Calculated properties

* O-deficient orthorhombic Pca2_1 Hf0.25Zr0.75O2 with uncompensated vacancies on 3.12% of the O sites, fully relaxed, single Zr24Hf8O62 SQS: HSE06 (remark: not checked against measurements) lattice parameter a 5.259 Å, unit-cell parameter b 5.053 Å, c-axis lattice parameter 5.062 Å
* chlorine at the Σ7 (0001) twist grain boundary in hexagonal close-packed ruthenium, 1 solute atom per 1.33 nm²: PBEsol (remark: the same calculation in r2SCAN missed its lab check) segregation energy at the most stable site, relative to a substitutional site in bulk Ru (negative = favorable segregation) -1.25 eV
* fluorinated (111) surface of cubic bixbyite Y2O3, 3.1 F atoms/nm², reaction YCl* + F* + SiCl4(g) → YCl2* + SiFCl3(g) at a top Y atom (originally bonded to 3 O and 3 F), A = 1.94 nm² per surface cell: r2SCAN+rVV10 (remark: not checked against measurements; a state may be metastable) ligand uptake energy (negative = exothermic) -0.48 eV
* amorphous Al2O3 with 7.2 OH/nm², inhibitor layer of (3-aminopropyl)triethoxysilane (bound by APTES + OH* → SiC9H22NO3* + H2O), slab cell with a surface area of 1.11 nm²: optB88-vdW//r2SCAN+rVV10 (remark: r2SCAN+rVV10 missed its lab check on layers' densities and losses; another form of the layer is likelier; one patch of a glass that a learned potential made; some protons have moved; the slab has a lower form) reaction energy per additional molecule on increasing the coverage from 0 to 0.9 nm⁻² -1.05 eV, reaction energy per additional molecule on increasing the coverage from 0.9 to 1.8 nm⁻² -0.72 eV
* LuNiC2 in Amm2, r2SCAN structure, axes a < b < c: r²SCAN (remark: the lattice has imaginary phonons at 295 K in one or more functionals) a-axis ρ₀λ figure of merit in the constant-mean-free-path approximation 9.92 ×10⁻¹⁶ Ω m², ρ₀λ product along b (constant mean free path approximation) 37.0 ×10⁻¹⁶ Ω m², resistivity–mean free path product for transport along c, constant-λ approximation 67.8 ×10⁻¹⁶ Ω m², constant-mean-free-path ρλ (harmonic mean over the three principal axes) 21.0 ×10⁻¹⁶ Ω m²
* bixbyite In2O3 in Ia-3, Ca on In's site, charge +1, spin 1, on the In site with 6 O at a mean 2.18 Å, about Ci symmetry, nucleus: In with 6 O at 2.11 to 2.24 Å, 2.23 Å from the atom with the most spin, mean of 2 alike: PBEsol on HSE06 geometries (remark: a lower, rearranged state exists) e²Qq/h of ¹¹⁵In 148 MHz, Voronoi atomic spin population ρ -0.004 electrons
* hexagonal tungsten carbide (WC) in P-6m2, no. 187, free-standing 0.61 nm diameter [0001] nanowire, 8-atom W4C4 repeat unit: PBEsol on rescaled r2SCAN geometries (remark: partly reconstructed from the ideal cut; functionals differ widely on its moments) g(E_F), electronic density of states per atom at the Fermi level 0.655 states/(eV atom)
* cubic strontium titanate, Ni on the Sr site: r²SCAN (remark: this charge state isn't settled) Bader charge of the Ni atom in charge state 0 1.01 e
* amorphous SiO2 with 4.1 OH groups/nm², C atom (in a molecule with no bond to the surface; bonded to H, O and C) of intact adsorbed butanal, coverage 0.69 × 10¹⁴ cm⁻²: r2SCAN ΔSCF on r2SCAN+rVV10 geometries (remark: its lab check passed, but had no case like this; one small patch, and a learned potential made the glass; the surface is metastable, as it has a lower form; at best metastable, as a reacted form is lower; less sure, as electrons probably drifted into a level that the hole pulls down) C 1s XPS binding energy referred to the vacuum level of the surface before adsorption and calibrated to a single measured peak 293.86 eV
* wurtzite Zn0.67Mg0.33O with Li on 4.17% of the cation sites and compensating vacancies on 2.08% of the O sites, fully relaxed, single Zn30Mg16Li2O47 SQS, single domain: PBEsol (remark: the same calculation in r2SCAN+rVV10 missed its lab check) piezoelectric modulus d33 16.9 pm/V, piezoelectric modulus d31 -7.6 pm/V, piezoelectric modulus d15 -11.4 pm/V, d33,f piezo coefficient of a clamped thin film (c-axis direction) 8.38 pm/V
* gas-phase dissociative electron attachment e⁻ + MgH(OEt) → Mg(OEt)⁻ + H: r2SCAN-D4//ωB97X-D3(BJ) (remark: not checked against measurements) E_th (thermochemical, 0 K) 1.72 eV
* Ti(0001) with 3.4×10¹⁴ cm⁻² Br adsorbed on the terrace, etch step *TiBr + *Br → TiBr2(g) (the Ti is an adatom, and takes Br from the terrace), A = 1.19 nm² per surface cell: RPBE//r2SCAN+rVV10 (remark: not checked against measurements; a higher saddle may lie on the way; its electronic state is in doubt; r2SCAN+rVV10's magnetism here may be an artefact) energy barrier 0.07 eV, reverse barrier from the adsorbed products 0.16 eV
* gaseous SnF2(OH), name: difluoro(hydroxo)tin: binary-encounter-Bethe (BEB) theory on Hartree-Fock orbitals with an ωB97M-V threshold (remark: not checked against measurements) maximum total electron-impact ionization cross section 6.54 Å², electron ionization (EI) cross-section peak energy 100 eV
* cyclo[CH(SiI)CHCHCHCH]* ⟶ (Cp)* + SiI* on NiSi2(111) with Si termination: harmonic transition-state theory on optB88-vdW//rev-vdW-DF2 (remark: the same calculation in rev-vdW-DF2 missed its lab check on barriers) log10 k_fwd (s⁻¹) at 200 °C 9.3, log10 k_fwd (s⁻¹) at 300 °C 10.1, log10 k_fwd (s⁻¹) at 400 °C 10.7, log10 of the backward rate constant in site⁻¹ s⁻¹ at 300 °C and unit coverages 9.7
* the aqueous oxidation of the Ge-Si bond of GeH3-SiH3 (a cluster model of SiGe) by HO2⁻, 3 further explicit waters, etchant at 1 mol/L, multistep oxidation: ωB97M-V/SMD//B3LYP-D4 (remark: this method missed its lab check) Gibbs free energy of the reactant complex relative to the separated reactants at 25 °C 28.4 kJ/mol, Gibbs free energy of the first transition state (Si-O bond formation) relative to the separated reactants at 25 °C 30.8 kJ/mol, ΔG(INT) vs. separated reactants (bond intact, 25 °C) 16.8 kJ/mol, Gibbs energy of the second transition state relative to the separated reactants (Ge-O forms, Ge-Si breaks, O-O breaks and H transfer, 25 °C) 47.2 kJ/mol, ΔG of the product complex vs. separated reactants (25 °C) -423.0 kJ/mol
* interstitial O near the interfaces of the HfO2/SiO2 stack on Si(001), 0.8 Å into the Si from interface 1, the upper (001) face of Si against SiO2, bonded to 2 Si at charge 0, Fermi level at the VBM of Si, against O2 molecules: HISS (remark: one site in one model; not converged with the cell's size; not checked against measurements) formation energy, charge state 0 -4.39 eV